hybrid DFT (HSE06) run on La2O7SrW in No. 63 finished: volume = 15 A^3/atom